Simulation summary

compound	symmetry	case	functional	remark	result
Ir3Cu4Al3	P2/m	(100) surface, 11.3 Å film	vdW-DF-C09	doubtful: it includes the strain energy of another functional's geometry	surface energy 2.31 J/m²
9R Li	R-3m	(0001) surface, 7.4 Å film	vdW-DF	-	surface energy 0.57 J/m²
VMo2	-	thin (010)-oriented layer, ≈11-Å-thick layer, film plane {110} in the underlying cubic frame, outermost V exchanged for Nb	GGA-PBEsol	-	work function 4.65 eV
BaTiO3	P2_1/m	Sc_Ba, substituted fraction x = 1/6	r2SCAN+D3(BJ)-ATM	-	substitution energy 0.37 eV
CaSc4Zn5	P4/mmm	(101) facet, 6.6 Å thick	GGA-PBEsol	-	density of states within about 0.2 eV of the Fermi level 1.126 states/eV per atom
Ba4CaAl5Sn	P-6m2	neutral V_Al (3-fold site), supercell of 33 atoms	GGA-PBEsol	doubtful: the average over energy may be far from the value at the Fermi level itself, and can even change the other way	density of states within about 0.4 eV of the Fermi level 0.440 states/eV per atom
Fe8Co	I4/mmm	(100) surface, 8.4 Å film	GGA-PBEsol	-	density of states within about 0.2 eV of the Fermi level 1.244 states/eV per atom; spin polarisation near the Fermi level -44.10 %; largest spin moment on one atom 2.936 μB
GaAl4Sb5	I-4m2	(100) facet, 8.7 Å thick	r²SCAN	-	surface energy 0.63 J/m²
W2Nb2VCr3C6	Pm	-	GGA-PBEsol	-	energy of formation -0.23 eV per atom
palladosilicide (Pd2Si)	-	-	HSEsol	-	density of states within about 0.4 eV of the Fermi level 0.163 states/eV per atom
ScAl2N3	P-6m2	-	HSE	-	computed widest gap near the Fermi level 3.696 eV; computed gap between filled and empty levels 3.696 eV
La6SnO12	R-3	neutral V_O (next to 1 Sn), relative to the pure elements, supercell of 38 atoms	r²SCAN	-	defect formation energy -0.56 eV
NbPt3	I4/mmm	Pd_Pt (site 1 of 2), x_Pd = 6.67%	r2SCAN+SOC	-	density of states within about 0.4 eV of the Fermi level 0.512 states/eV per atom
Co4Pd4PtNi4	I4/m	-	PET-OMat-S (machine-learned potential)	-	shear modulus (Hill average) 72.32 GPa; Young's modulus (Hill average) 190.2 GPa; elastic constant C11 241.8 GPa; elastic constant C12 129.2 GPa; elastic constant C13 144.3 GPa; elastic constant C33 225.6 GPa
Sc4FeTe	C2/c	-	GGA-PBEsol	-	elastic Debye temperature 263.6 K
V2SiN2S2	P-6m2	(11-20) facet, 7.5 Å thick	LDA	-	electron affinity 5.58 eV
RhSbSe4	C2/m	-	PET-MAD-S 1.6+D3(BJ) (machine-learned potential)	-	energy of formation -0.38 eV per atom
MgSc6Ir5	C2/m	Pt_Ir (site 1 of 3), substituted fraction x = 1/10	r²SCAN	-	lattice constant a 7.934 Å; lattice constant b 13.88 Å; lattice constant c 4.616 Å; mean distance from the doped site to its 14 nearest neighbours 3.016 Å; change in volume per atom 0.539 %
La8As3P3N	R-3m	neutral V_As, supercell of 30 atoms	HSE	-	density of states within about 0.4 eV of the Fermi level 0.448 states/eV per atom
YNiAu	P2_1/c	-	HSE	-	density of states within about 0.4 eV of the Fermi level 0.480 states/eV per atom
PdNiF6	R-3	-	HSE	-	computed widest gap near the Fermi level 3.074 eV; computed gap between filled and empty levels 3.074 eV; largest spin moment on one atom 1.774 μB
ReI3	P2_1/m	Mo_Re (7-fold site), substituted fraction x = 1/6	LC-ωPBE	doubtful: the cells may be in different spin or electronic states, so their differences needn't come from the stated change	computed widest gap near the Fermi level 5.534 eV; computed gap between filled and empty levels 5.534 eV; largest spin moment on one atom 0.935 μB
Nb3AsP2	Fdd2	(010) surface, 3.6 Å film	BEEF-vdW	doubtful: it includes the strain energy of another functional's geometry	surface energy 2.00 J/m²
HfTaSe	P4/nmm	sheet, 3 layers	rVV10	-	density of states within about 0.2 eV of the Fermi level 0.649 states/eV per atom
Y2PtZn5	P21/m	neutral Pt-on-Zn antisite (9-fold site), 32-atom cell	GGA-PBEsol	-	density of states within about 0.4 eV of the Fermi level 0.495 states/eV per atom
VCuAl	I4mm	neutral H_i, supercell of 27 atoms	HSE12	-	density of states within about 0.4 eV of the Fermi level 0.337 states/eV per atom
TiNi2Al5	I4/mmm	-	r²SCAN	-	density of states within about 0.2 eV of the Fermi level 0.297 states/eV per atom
YV4Cu3O12	Im-3	neutral O vacancy, 40-atom cell, from the pure elements	r2SCAN+D3(BJ)	doubtful: it includes the strain energy of another functional's geometry	defect formation energy 4.20 eV
TiSn4S2Se8	P3m1	neutral S-on-Se antisite (site 2 of 8), 60-atom cell	r2SCAN+D3(BJ)	-	mean outward shift of the defect site's first shell of neighbours -0.026 Å
TaNb2W8	C2/m	-	PET-MAD-S 1.6 (machine-learned potential)	-	energy of formation -0.04 eV per atom
InGa4P2Sb3	Cm	Pb_Ga (next to 1 P and 3 Sb), substituted fraction x = 1/12	optPBE-vdW	-	density of states within about 0.4 eV of the Fermi level 0.145 states/eV per atom
Mg2SiO4	Fd-3m	Lu substituting for Mg, 1 in 8	GGA-PBEsol	doubtful: differences from other cells or methods may come from unequal k-meshes, smearings or other settings	largest spin moment on one atom 0.051 μB